formula, symmetry, functional, result, observed
ZnInAlO4, Cmcm, DFT-HSE06, theoretical least direct gap 3.51 eV; theoretical band gap with spin-orbit coupling 3.35 eV, -
mawsonite (Cu6Fe2SnS8), -, DFT-HSE06, theoretical least direct gap 1.20 eV; theoretical band gap with spin-orbit coupling 1.04 eV, -
C3H2F3N3S, P21/c, DFT-HSE06, theoretical least direct gap 4.28 eV; theoretical band gap with spin-orbit coupling 4.25 eV, -
Cu2FeGeSe4, I-42m, DFT-HSE06, theoretical least direct gap 1.44 eV, -
Sr2CuReN4, P21/m, DFT-r2SCAN, theoretical least direct gap 1.13 eV; theoretical band gap with spin-orbit coupling 0.97 eV, -
Si, P2221, DFT-HSE06, theoretical least direct gap 1.73 eV; theoretical band gap with spin-orbit coupling 1.44 eV, "Si (Fd-3m): smallest direct gap = 3.4 eV (300 K); Si (diamond structure, Fd-3m): band gap = 1.12 eV"
Fe(NO3)3·5H2O, P-1, DFT-HSE06, theoretical least direct gap 3.40 eV, -
Ca4SnS5, I4, DFT-HSE06, theoretical least direct gap 2.34 eV; theoretical band gap with spin-orbit coupling 2.12 eV; theoretical least direct gap with spin-orbit coupling 2.28 eV, -
Li5ScCl8, Cmmm, DFT-HSE06, theoretical least direct gap 5.62 eV; theoretical band gap with spin-orbit coupling 5.51 eV, -
Y2CrSbO7, Imma, DFT-HSE06, theoretical least direct gap 4.00 eV; theoretical band gap with spin-orbit coupling 3.53 eV, -
CoAlOsO6, P-31c, DFT-HSE06, theoretical least direct gap 0.35 eV, -
Na2HPO4, P21/c, DFT-HSE06, theoretical least direct gap 6.82 eV; theoretical band gap with spin-orbit coupling 6.76 eV, -
C6H10Cl2N2O, P-1, DFT-HSE06, theoretical least direct gap 4.62 eV; theoretical band gap with spin-orbit coupling 4.58 eV, -
Li2CaMg2Si2, R-3m, DFT-r2SCAN, theoretical least direct gap 1.08 eV, -
C10H4ClMnO4S, P-1, DFT-HSE06, theoretical least direct gap 3.21 eV; theoretical band gap with spin-orbit coupling 3.18 eV, -
BaMg5Sb4, P-3m1, DFT-HSE06, theoretical least direct gap 1.71 eV; theoretical band gap with spin-orbit coupling 0.64 eV; theoretical least direct gap with spin-orbit coupling 1.54 eV, -